Computed values

## Pb₃SnSeTe₃ in P4/mmm, no. 123, +1% (001) biaxial strain
GAM results
lowest zone-center optical phonon frequency (negative if imaginary): -76.74 cm^-1

## Ba2SrNSb in P4/mmm
GGA-PBEsol results
lowest zone-center optical phonon frequency (negative if imaginary): -70.55 cm^-1

## HgInPTe in R3m, no. 160, biaxially strained by +3% in the (10-10) plane, cell otherwise fixed
PET-MAD-S 1.6 (machine-learned potential) results
lowest zone-center optical phonon frequency (negative if imaginary): 36.85 cm^-1

## TaTiSi₂C₄ in P3m1, no. 156
PET-OMAD-S (machine-learned potential) results
lowest zone-center optical phonon frequency (negative if imaginary): 73.96 cm^-1

## AlSiTe in R-3m, no. 166
r2SCAN+rVV10 results
lowest zone-center optical phonon frequency (negative if imaginary): 45.53 cm^-1
average κ_L at 300 K: 21.20 W/(m·K)
phonon thermal conductivity κ_ph in the plane normal to c at 300 K: 30.75 W/(m·K)
isotropic average of the lattice thermal conductivity tensor at 300 K in the absence of isotopic disorder: 23.68 W/(m·K)

## AgZnVO₄ in I-4, no. 82, +1.6% (100) biaxial strain
r²SCAN results
lowest zone-center optical phonon frequency (negative if imaginary): 62.65 cm^-1

## TiCu2Ir in Pmm2
MACE-MPA-0 (machine-learned potential) results
lowest zone-center optical phonon frequency (negative if imaginary): 99.19 cm^-1

## ReFe₄ in I4/mmm, no. 139
r²SCAN results
lowest zone-center optical phonon frequency (negative if imaginary): 136.2 cm^-1

## Cd3ZnTe4 in R3m
Stillinger-Weber (force field) results
lowest zone-center optical phonon frequency (negative if imaginary): 34.43 cm^-1

## cubic BaOsO₃, external pressure of 16 GPa
GGA-PBEsol results
lowest zone-center optical phonon frequency (negative if imaginary): 136.5 cm^-1

## V₂Pt in Fmmm, no. 69, cell parameters taken from V₂Ni
PET-OMat-S (machine-learned potential) results
lowest zone-center optical phonon frequency (negative if imaginary): 95.99 cm^-1

## YSi2 in P6/mmm, +1.6% uniaxial strain along [0001]
GGA-PBEsol results
lowest zone-center optical phonon frequency (negative if imaginary): 125.5 cm^-1

## NaMnCl3 in R-3, -1.5% biaxial strain in the (11-20) plane
HSE results
lowest zone-center optical phonon frequency (negative if imaginary): 85.93 cm^-1

## VPdGeSi in Pmn2₁, no. 31
PET-OMat-S (machine-learned potential) results
lowest zone-center optical phonon frequency (negative if imaginary): 96.12 cm^-1

## K₂AlH₅ in P4/mmm, no. 123
HSE results
lowest zone-center optical phonon frequency (negative if imaginary): 97.72 cm^-1

## ZrV₂N₃ in P4/mmm, no. 123
PET-OMat-S (machine-learned potential) results
lowest zone-center optical phonon frequency (negative if imaginary): -124.9 cm^-1

## ε-Ti2N in P42/mnm, -0.75% uniaxial strain along [110]
PET-OMat-S (machine-learned potential) results
lowest zone-center optical phonon frequency (negative if imaginary): 110.4 cm^-1

## Hg₂SnSiAs₄ in I-4, no. 82
PET-OMAD-S (machine-learned potential) results
lowest zone-center optical phonon frequency (negative if imaginary): 20.32 cm^-1
average κ_L at 300 K: 1.076 W/(m·K)
phonon thermal conductivity κ_ph in the plane normal to c at 300 K: 1.118 W/(m·K)
lattice thermal conductivity parallel to c (300 K): 0.991 W/(m·K)
isotropic average of the lattice thermal conductivity tensor at 300 K in the absence of isotopic disorder: 1.080 W/(m·K)

## WAlSe4 in C2/m
PET-MAD-S 1.6 (machine-learned potential) results
lowest zone-center optical phonon frequency (negative if imaginary): 54.23 cm^-1

## Ga7P2N2Sb3 in R3m
SevenNet-l3i5 (machine-learned potential) results
lowest zone-center optical phonon frequency (negative if imaginary): 26.22 cm^-1

## CaAgAl₄ in F-43m, no. 216
PET-OMAD-S (machine-learned potential) results
lowest zone-center optical phonon frequency (negative if imaginary): -57.72 cm^-1

## Fe₂Co₂Al in R-3m, no. 166
PET-OMat-S (machine-learned potential) results
lowest zone-center optical phonon frequency (negative if imaginary): 197.6 cm^-1

## Y₆BiO₁₂ in R-3, no. 148, uniaxially strained by -1.6% along [0001]
MACE-MPA-0 (machine-learned potential) results
lowest zone-center optical phonon frequency (negative if imaginary): 108.3 cm^-1

## Li3CeBi2 in P-3m1, +1.5% biaxial strain in the (10-10) plane, other dimensions held
r²SCAN results
lowest zone-center optical phonon frequency (negative if imaginary): 60.91 cm^-1